the O⁻ + Hf(OH)2 dissociation channel of isolated HfO(OH)2⁻ was studied in ωB97M-V//ωB97X-D3(BJ) (remark: not checked against measurements), where its ΔE of dissociation at 0 K equals 6.58 eV.